With r²SCAN+rVV10, we obtain for InNb3O9 (P21/c) a theoretical density of 5.36 g/cm3, an E_hull (compound itself excluded from the hull) of 99 meV per atom and a cohesion energy of 6.40 eV atom⁻¹. Calculations on Ni3Sn-type MoRh3 with r²SCAN yield a theoretical density of 12.00 g/cm3, an E_hull (compound itself excluded from the hull) of -45 meV per atom, a cohesion energy of 5.73 eV atom⁻¹ and a DOS(E_F) of 0.83 per eV per atom. With r²SCAN, we obtain for double perovskite CrMn2O6Sb(011) a valence band maximum below the vacuum level of 4.7 eV. Calculations on tetragonal Ag2BeGeSe4 (I-4, No. 82) with AMSET without the carriers' screening of phonons (r²SCAN's bands fitted to HSE06's, with spin-orbit coupling) yield a μ_n at 600 K from AMSET of 168 cm²/Vs, a maximum n-type power factor at 600 K (AMSET) of 5.5 μW/(cm K²), a S (AMSET, n_e = 10¹⁹ cm⁻³, T = 600 K) of -174 μV K⁻¹, a zT_max (n-type, 600 K, assumed κ_lat) of 0.27, an AMSET electron mobility along the second-best axis at 600 K of 158 cm²/Vs and a Fröhlich scattering rate for electrons in the pristine material at 600 K of 51.1 per ps. Calculations on rhombohedral CdF6Ni (R-3, No. 148) with r²SCAN+U, quasi-harmonic to first order yield an average linear thermal expansion coefficient at 300 K (r2SCAN+U) of 16.5 10⁻⁶/K, a mean Grüneisen coefficient at 300 K using Hubbard-corrected r2SCAN of 0.61, a r2SCAN+U thermal pressure coefficient at 300 K of 1.66 MPa/K, a coefficient of linear thermal expansion (CLTE) in the a direction at 300 K calculated with r²SCAN+U of 23.8 10⁻⁶/K, a r2SCAN+U linear CTE along b at 300 K of 23.8 10⁻⁶/K and a c-axis thermal expansion coefficient at 300 K (r2SCAN+U) of 2.0 10⁻⁶/K. With Boltzmann equation in r²SCAN+rVV10, we obtain for BiInTe (P-3m1) (temperature: 300) (remark: without scattering by electrons) an orientationally averaged κ_lat at 300 K from r2SCAN of 2.91 W m⁻¹ K⁻¹, a κ_lat along the lowest-conductivity axis (T = 300 K, BTE, r²SCAN) of 0.61 W m⁻¹ K⁻¹ and a ratio of largest to smallest principal lattice thermal conductivity at 300 K from the phonon Boltzmann equation at the r²SCAN level of 6.62. With r²SCAN+rVV10, we obtain for tetragonal SeTe3Tl4 (I4/mcm, No. 140) a volume of 31 Å³/atom. With PBEsol, we obtain for aurostibite (gold diantimonide) a logarithmic average phonon frequency ω_log with spin-orbit coupling of 7.5 meV, an intrinsic London penetration depth including spin-orbit interaction of 51 nm, a superconducting coherence length in the clean limit, including spin-orbit coupling of 2303 nm and a λ_ep⟨(ħω)²⟩ including spin–orbit effects of 46 meV². With Meep, on r²SCAN, we obtain for TcCoGe4 (I4/mcm) a dense-line contrast of the mask of 90.5 % and a two-pitch best-focus delta of the mask of 10.1 nm. Calculations on rhombohedral Al2S6Zn3 (R3, No. 146) with r²SCAN yield a lattice thermal conductivity along the most conductive direction at 300 K (BTE, r2SCAN) of 11.44 W m⁻¹ K⁻¹. With r²SCAN, we obtain for orthorhombic Cu2PtSc (Pmmn, No. 59) an electrical resistivity of a square nanowire 8 nm wide at 300 K (r2SCAN) of 31.4 μΩ·cm. With r²SCAN, from the Fermi surface, we obtain for hexagonal GaHf2N (P63/mmc, No. 194) a mean free-carrier plasma frequency ω_pl of 4.38 eV. With r²SCAN+rVV10, with independent particles, we obtain for In3Sn10Bi3 (P-62m) a film extinction coefficient at 193 nm of 1.93 and a refractive index n of the film at 193 nm of 0.27. With r²SCAN+rVV10, we obtain for orthorhombic HfN4Zr2 (Pnma, No. 62) a theoretical density of 8.11 g/cm3, an E_hull (compound itself excluded from the hull) of -5 meV per atom and a cohesion energy of 7.31 eV atom⁻¹. With strained cells' levels (r²SCAN, without spin-orbit coupling), we obtain for orthorhombic O4SnZr (Cmmm, No. 65) a conduction-band deformation potential of 4.9 eV. With HSE06, we obtain for tetragonal BaLa2O5Zn (I4/mcm, No. 140) a lattice contribution to the thermal conductivity at 300 K, maximum over all directions (Boltzmann transport, HSE06) of 2.23 W m⁻¹ K⁻¹. Calculations on MgFeP (P4/nmm) with r²SCAN yield a magnetization M of 0.0 μ_B/atom. Calculations on monoclinic HfMoSb4 (Cm, No. 8) with LDA yield a bulk modulus K of 107 GPa. With r²SCAN, we obtain for orthorhombic C3V4 (Cmmm, No. 65) a magnetization M of 0.0 μ_B/atom. With r²SCAN+rVV10, we obtain for orthorhombic InSbSe (Pnma, No. 62) a formation energy per atom of -0.4 eV atom⁻¹. With r²SCAN, we obtain for orthorhombic BaMnS2 (Pnma, No. 62) a volume of 25 Å³/atom. With r²SCAN, we obtain for orthorhombic As4Sr3 (Fdd2, No. 43) a high-frequency dielectric constant ε_∞ (r2SCAN) of 9.72. With r²SCAN, we obtain for hexagonal AlC2Nb2Zr (P63/mmc, No. 194) an electrical resistivity at 300 K of 19 μΩ·cm. Calculations on trigonal AuPd2Te6 (P-31m, No. 162) with rev-vdW-DF2 yield a formation energy per atom of -0.2 eV atom⁻¹. Calculations on Tl3S2 (Pm) with r²SCAN+rVV10 yield a theoretical density of 7.72 g/cm3, an E_hull (compound itself excluded from the hull) of 18 meV per atom and a cohesion energy of 2.99 eV atom⁻¹. With Boltzmann equation in PBEsol, we obtain for chalcopyrite silver gallium telluride (temperature: 300) an average lattice thermal conductivity at 300 K from the Boltzmann transport equation (PBEsol) of 2.47 W m⁻¹ K⁻¹, a smallest principal value of the PBEsol BTE lattice thermal conductivity tensor at 300 K of 2.46 W m⁻¹ K⁻¹, a PBEsol-BTE phonon thermal conductivity anisotropy factor (maximum/minimum) at T = 300 K of 1.00, a phonon ⟨Γ/ω⟩ at 300 K (PBEsol, BTE) of 2.63 % and a relative contribution of phonon coherences to the lattice thermal conductivity at 300 K (BTE, PBEsol) of 3.47 %. In the lab, AgGaTe2 (I-42d) shows a thermal conductivity of 1 W/(m K) (chalcopyrite, 300 K). Calculations on triclinic Ge4NaO13Pr3 (P-1, No. 2) with r²SCAN yield a high-frequency dielectric constant ε_∞ (r2SCAN) of 3.53. Calculations on triclinic Cu3Te12Y7 (P1, No. 1) with perturbation theory (r²SCAN) yield an ε_∞ (AMSET input) of 9.5. Calculations on B2 ruthenium aluminide(210) (Pm-3m, No. 221) with r²SCAN yield a surface energy per unit area of 2.7 J/m^2. Calculations on tetragonal AgInTe4Zn2 (I-42m, No. 121) with G0W0@r²SCAN, with spin-orbit coupling where it matters, averaged at 300 K, over all directions yield a G0W0 avg. electron mass m* of 0.107 m_0. Calculations on InSiSb (Imm2) with r²SCAN+rVV10 yield a phonon mean free path at 50% cumulative lattice thermal conductivity at 300 K (BTE, r2SCAN) of 118.3 nm and a Γ_4ph/Γ_total of heat-carrying phonons at 300 K (r2SCAN, BTE) of 17.9 %. With r²SCAN, we obtain for tetragonal Ga4GeSb2Se (I-42m, No. 121) a κ_L along c at 300 K (r2SCAN-BTE) of 8.30 W m⁻¹ K⁻¹.